At the r2SCAN+rVV10 level, C₁₁H₁₇N₅O₅ (C2) shows a CBM effective mass of 9.90 m_0.
According to r2SCAN+rVV10, CsTl₂Sn₂Cl₇ (Imm2) has an E_hull of 62 meV/atom, an atomisation energy per atom of 3.18 eV per atom, a calculated density of 4.21 g/cm3 and a formation energy E_f calculated with spin–orbit coupling (SOC) of -1.342 eV per atom.
According to r2SCAN+U shifted to the HSE06 gap, LuCrO₂ (P2/c) has a refractive index for 589 nm light polarised parallel to the b-axis of 2.15, a refractive index at 589 nm for light polarized along c of 1.90 and a refractive index at 589 nm normal to the bc plane of 2.29.
According to r2SCAN, K₂GaF₅ (C2/m) has a main component V_zz of the EFG tensor at Ga of -3.14 ×10²¹ V/m², an EFG asymmetry parameter η at the Ga site of 0.57, a size of the Ga NMR quadrupolar coupling C_Q of 13.0 MHz and a highest NQR transition frequency for Ga of 6.84 MHz.